DFT results

Pb2YSbO6 (space group Fm-3m, No. 225) | HSE06 | calculated E_g: 3.6 eV
MnFe2Pt2Ni5 (space group P4/mmm, No. 123), [100] axis strained uniaxially by -1% | PBEsol+DMFT | calculated E_g: 0.0 eV
L12 CrPt3, (110) biaxial strain, ε = -3% | WC | calculated E_g: 0.0 eV
CaHfN2 (space group Imma, No. 74), C2/m ordering | HSE06 (remark: doubtful) | calculated E_g: 0.3 eV
LiRuS3 (space group R-3) | HSE03 | calculated E_g: 0.0 eV
C12H10Br2CdN2O4 (space group P-1, No. 2) | HSE06+D3 | calculated E_g: 3.3 eV
La3FeO6 (space group Cmc21) | LC-ωPBE | calculated E_g: 9.7 eV
Sc3TiSn2N2 (space group P3m1, No. 156), (0001) in-plane biaxial strain of +1.6%, no out-of-plane cell relaxation | HSE06 | calculated E_g: 0.0 eV
ScBiO3 (space group Cc) | HSE06 | calculated E_g: 3.8 eV
InGaMgO4 (space group R3m) | PBEsol0 | calculated E_g: 4.3 eV
Zr2N2Te (space group P63/mmc, No. 194) | HSE06 | calculated E_g: 0.0 eV
InGa4AlN6 (space group P3, No. 143), -1.5% strain along the [0001] axis, no transverse cell relaxation | HSE06 | calculated E_g: 3.1 eV
Hf2ZrSnS8 (space group P1, No. 1), P1 ordering | HSE06+D3(BJ) | calculated E_g: 1.5 eV
Ta2CrRu (space group P4/mmm, No. 123) | HISS | calculated E_g: 0.0 eV
PbMg2SeTe2 (space group Cm, No. 8), using the PbCd2SeTe2 cell parameters | optB86b-vdW | calculated E_g: 1.6 eV
C2Cl4N3P (space group Cmcm), +0.5% biaxial strain in the (001) plane | SCAN+rVV10 | calculated E_g: 4.1 eV
Pt3Ag7 (space group C2/m), +1.5% biaxial strain in the (001) plane | r2SCAN+SOC | calculated E_g: 0.0 eV
BaPdIrSi2 (space group I-4m2, No. 119) | SCAN+rVV10 | calculated E_g: 0.0 eV
C7H5Cl2NO2 (space group P-1, No. 2) | HSE06+D3(BJ) | calculated E_g: 3.7 eV
HfZr2Pt4Bi4 (space group I-42m), +2.25% shear strain between [100] and [001] | mBEEF | calculated E_g: 0.4 eV
Ba2InBi5 (space group I4mm, No. 107), [110] axis strained uniaxially by -3.6% | PBEsol | calculated E_g: 0.0 eV
Cu2HfZr2S8 (space group C2/m, No. 12) | PBEsol | calculated E_g: 0.0 eV
Co2Ag2Ir3 (space group Cm), -0.8% biaxial strain in the (001) plane | PBEsol | calculated E_g: 0.0 eV
Ti5Pd2NiSi8 (space group Pm, No. 6), (001) biaxial strain, ε = +2% | r2SCAN | calculated E_g: 0.0 eV